{"formula": "SiO2 (amorphous, dried, strained and exposed Si, free OH: 1.4/nm²)", "case": "F atom (bonded to Si of the surface) of reacted SiF4 (split into F3Si (on O) and F (on Si)), θ = 0.69 nm⁻²", "xc": "r2SCAN ΔSCF on r2SCAN+rVV10 geometries", "remark": "its lab check passed, but had no case like this; one small patch, and a learned potential made the glass; the surface is metastable, as it has a lower form; other products may be lower", "F 1s BE (vs. E_vac of the adsorbate-free surface, one-point calibration to experiment) [eV]": 692.76}